Calculated properties

Formula & Space group & System & Functional & Remark & Result \\
\hline
TiMoTaO$_6$ & P$\bar{3}$1c & uniaxial [11$\bar{2}$0] strain of +1.5% & PBEsol+DMFT & - & largest local d moment surviving at long times in the paramagnet 2.763 Bohr magnetons; maximum equal-time d-shell moment 2.939 Bohr magnetons \\
Ac2HfN2Se2 & I4/mmm & - & DFT (PBEsol) & - & lowest optical-branch frequency at the BZ center (negative for an imaginary mode) 67.39 cm⁻¹; photon energy at which the absorption coefficient reaches 10 μm⁻¹ 2.423 eV; R(589 nm) 29.83 %; index of refraction n for 589 nm light 3.375; imaginary part of the refractive index at 589 nm 0.312; index of refraction n for 193 nm light 2.181 \\
Ti$_5$Al$_2$C$_3$ MAX phase & - & uniaxial [11$\bar{2}$0] strain of +2%, laterally clamped & hybrid DFT (HSE06) & - & calculated electronic band gap 0.00 eV \\
ordered Cd$_{0.8}$Zn$_{0.2}$Se & I$\bar{4}$ & (001) in-plane biaxial strain of -1.2% & DFT (r2SCAN) & - & harmonic average of the effective mass of holes over crystal directions 0.242 m0; energy difference ΔE with respect to the unstrained lattice 1.380 meV per atom; average in-plane stress (σ$_{xx}$ + σ$_{yy}$)/2 (tensile > 0) -0.608 GPa \\
Mo$_4$SnSTe$_9$ & Cm & - & r2SCAN+rVV10 & - & d$_{avg}$ (Sn site to first-shell neighbours) 2.554 Å \\
B$_3$AlP$_3$As & Pmm2 & - & DFT (r2SCAN) & - & shear modulus (VRH average) 108.2 GPa; Hill-averaged Young's modulus 256.4 GPa; VRH Poisson's ratio 0.184; empirical Vickers hardness estimate 16.34 GPa; longitudinal sound velocity v$_l$ (polycrystalline) 9.143 km s⁻¹ \\
Zr$_4$NbCN$_4$ & R3m & (0001) in-plane biaxial strain of +2.4% & DFT (PBEsol) & doubtful: the k-mesh, or the interpolation on it, may be too coarse & density of states within about 0.2 eV of the Fermi energy 0.330 states/eV per atom \\
MgV$_3$Fe$_8$ & R3m & at the lattice parameters of MgTa$_3$Fe$_8$ & DFT (PBEsol) & doubtful & net magnetic moment μ 0.77 μ_B/atom \\
Ba$_3$ZnAs$_2$O & P4/mmm & - & mTASK & - & calculated electronic band gap 2.02 eV \\
2H-VS2 & P63/mmc & +3.6% shear strain between [1-100] and [0001] & rev-vdW-DF2 & - & net magnetic moment μ 0.25 μ_B/atom \\
WCo4Al & F-43m & - & DFT (PBEsol) & - & lowest optical-branch frequency at the BZ center (negative for an imaginary mode) -86.80 cm⁻¹ \\
mu-Nb$_6$Co$_7$ & - & uniaxial [0001] strain of +1% & PET-OMat-S (machine-learned potential) & - & energy difference ΔE with respect to the unstrained lattice 1.116 meV per atom; axial stress under uniaxial loading (tensile positive) 2.615 GPa \\
ordered Hg$_{0.5}$Mg$_{0.25}$Zn$_{0.25}$Se & Aem2 & - & PET-MAD-S 1.6 (machine-learned potential) & - & shear modulus (VRH average) 17.74 GPa; Hill-averaged Young's modulus 47.55 GPa; highest zone-center phonon frequency of the computed cell 291.2 cm⁻¹; configurational energy (I$\bar{4}$ ordering taken as zero) -2.015 meV per atom; VRH Poisson's ratio 0.341; longitudinal sound velocity v$_l$ (polycrystalline) 3.435 km s⁻¹ \\
ordered Cd$_{0.8}$Zn$_{0.2}$Se$_{0.2}$Te$_{0.8}$ & I$\bar{4}$m2 & - & AM05 & - & formation energy per atom -0.32 eV/atom \\
U2RhMg8 & P4/mmm & - & DFT (PBEsol) & - & ρ 5.108 g/cc; mean NN distance 2.963 Å; a 4.523 Å; lattice parameter c 12.29 Å; d$_{avg}$ (Mg site to first-shell neighbours) 3.174 Å \\
Ag$_2$HgSiS$_3$Te & Cm & (010) in-plane biaxial strain of -2% & hybrid DFT (HSE06) & - & a 8.080 Å; b-axis length 8.225 Å; lattice parameter c 7.005 Å; ρ 5.734 g/cc; mean NN distance 2.327 Å; minimum first-shell distance around Si 2.121 Å \\